DFT results

## ordered Ge0.5Si2.5N4 (Pm), (001) biaxial strain, ε = +1.5%
GFN1-xTB (tight binding) results
average volume per atom: 11.8 A^3/atom

## VSc3KP4 (P-43m), (001) biaxial strain, ε = -1.2%
DFT (PBEsol) results
average volume per atom: 26.2 A^3/atom